r²SCAN run on full-Heusler AlMnCo2, Co 2p core-level photoemission, reference: CoTe2, in space group 164 finished: binding energy from the Fermi level = 777.88 eV, binding energy shift = -0.18 eV, initial state part of the shift = -0.13 eV, screening part of the shift = -0.05 eV
r2SCAN+U run on NiLaTeO6 [C2] finished: highest phonon frequency = 733 cm-1, highest longitudinal phonon frequency at gamma = 730 cm-1, mean phonon frequency = 371 cm-1, Debye temperature of the mean phonon frequency = 712 K, widest phonon gap = 35 cm-1, zero point energy = 69.0 meV/atom
r²SCAN run on Al2GeO4 [Ama2] finished: largest longitudinal e = 0.70 C/m², largest longitudinal d = 10.9 pC/N, largest shear d = 18.9 pC/N, size of hydrostatic d = 10.5 pC/N, largest longitudinal g = 176 mV m/N, largest thickness coupling k2 = 8.9 %
r2SCAN+SOC run on In2CdSiAs4 [I-42m], hole carriers (remark: The undoped crystal's own electrons and holes change the coefficient by 10 μV/K or more up to 10¹⁹ per cm³ at 900 K, and the second set's often at heavier doping and lower temperature too. Those values hang on the gap, and on giving electrons and holes the same relaxation time. r2SCAN usually makes a gap too narrow. HSE06 gives these bands a gap of 0.94 eV) finished: highest power factor over relaxation time (with a coefficient of at least 100 microvolt per K, 300 K) = 9.2 ×10¹⁰ W/(m K² s)